Simulation summary

* bond cleavage in isolated Hf(SiCl3)Cl3⁻ giving HfCl3⁻ + SiCl3: ωB97M-V//ωB97X-D3(BJ) (remark: not checked against measurements) dissociation energy at 0 K 3.48 eV
* wurtzite ZnO, C substitutional on O, charge state 0, Cs symmetry: r2SCAN mean distance from C to 4 Zn neighbours (for the defect's C, 72-site cell, one k-point) 1.997 Å, net spin moment 2 μB
* bare Ru(0001) surface, bis(ethylcyclopentadienyl)ruthenium adsorbed on a full inhibitor layer of butylamine (bound by BuNH2 → C4H10N* + ½ H2; 2.5 per nm²), in-plane cell area 1.57 nm²: r2SCAN+rVV10 shortest distance from the molecule's H to an inhibitor's H 2.05 Å, height of the precursor's Ru above the undisturbed layer's top heavy atom 2.1 Å, net Bader charge of the adsorbed molecule -0.02 e
* intermetallic Al3Sc (Pm-3m, No. 221), freestanding 0.55-nm-diameter nanowire oriented along the [110] direction, 8 atoms per unit cell, composition Al6Sc2: PBEsol on rescaled r2SCAN geometries (remark: this method missed its lab check on elements' work functions) work function 3.48 eV
* substitutional fluorine impurity (F_O) in an amorphous oxide of Ga and Zn in the atomic ratio 2:1, at the oxygen site whose three bonds to gallium measured 1.84, 1.86 and 1.89 Å before defect formation: HISS (remark: a learned potential made the glass; not checked against measurements; one site in one model) reaction energy of filling the O vacancy (negative if favourable) (from ½F2, charge 0 when empty and +1 when filled, Fermi level at the conduction band minimum) -3.95 eV, reaction energy of filling the O vacancy (negative if favourable) (from ½F2, charge +2 when empty and +1 when filled, Fermi level at the conduction band minimum) -5.80 eV
* formation of the CO⁺/Ru(N2)⁻ ion pair in electron collisions with free Ru(CO)(N2) molecules: ωB97M-V//ωB97X-D3(BJ) (remark: not checked against measurements; unsure, as CCSD(T) disagrees; spin-contaminated) thermochemical threshold energy at 0 K 15.61 eV
* amorphous gallium zinc oxide with an atomic Ga:Zn ratio of 1:2, Zn atom (bonded to 4 O; 3.25 Å from the defect) at interstitial H (charge -1; as H on metal; nearest metals Zn at 1.7 Å, Zn at 1.7 Å, Zn at 2.8 Å, Ga at 2.8 Å and Zn at 3.1 Å): HSE06 on r2SCAN geometries (remark: such values missed their lab check; a learned potential made the glass; usually not the lowest form at this charge) quadrupole coupling C_Q of ⁶⁷Zn 26.4 MHz
* IrH(PF3)3 on the (111) surface of iridium precovered with 5.6 CO species per nm², slab cell with a surface area of 1.61 nm²: r2SCAN+rVV10//rev-vdW-DF2 (remark: the same calculation in rev-vdW-DF2 missed its lab check on clean surfaces) formation energy (against Ir(s), HF(g), PH3(g) and H2(g)) -9.14 eV, change in adsorption energy from the clean surface (positive if weaker) 0.46 eV